DFT results

With r²SCANh, we obtain for Sn<sub>2</sub>ZnO<sub>5</sub> in Cmcm a magnetization M of 0.0 Bohr magnetons per atom.